Calculated properties

At the HSE06+rVV10 on r²SCAN+rVV10 geometries level, one Rh atom on defect-free freestanding single-layer 1H-MoS<sub>2</sub> (adatom at its adsorption site, supercell with 81 sheet atoms) shows a highest occupied eigenvalue aligned to the electrostatic vacuum potential on the atom's side of -5.72 eV and a LUMO energy relative to the vacuum level on the atom's side of -4.58 eV.